Computed values

formula & symmetry & system & expt. & theory & remark & result \\
\hline
Ir2CoAl4 & R-3m & (0001) surface, 13.3 Å film & - & optB86b-vdW & doubtful: it includes the strain energy of another functional's geometry & surface energy σ 1.73 J m⁻² \\
beta-F₆Na₂Th(101̄0) & - & film thickness 5.2 Å & - & OFR2 & - & calculated minimum direct energy gap 6.514 eV \\
tetragonal phosphonium bromide (PH₄Br) & P4/nmm & 2D sheet, 3-layer slab & - & TASK & - & ionization energy 7.49 eV \\
In8GaSn6 & R-3 & - & - & HISS & - & calculated bandgap energy 0.00 eV \\
CoFe & R-3m & - & CoFe (Pm-3m): saturation moment per atom 2.4 μB (nearly complete atomic order) & PBEsol & - & net magnetic moment μ 2.21 μB per atom \\
trigonal CoNiP₄W₂ & P3̄m1 & - & - & PET-OMat-S (machine-learned potential) & - & average volume per atom 13.4 Å3/atom \\
hexagonal N₃Nb₂Zr & P6̄m2 & C-for-N substitution (site 1 of 3), on 1 of 24 sublattice sites & - & PBEsol & - & average DOS within approximately ±0.4 eV of the Fermi level 0.304 states/eV per atom \\
BiInO3 & Pna21 & (010) surface, 5.6 Å film & - & r²SCAN+D3(BJ) & - & ionization energy 5.37 eV \\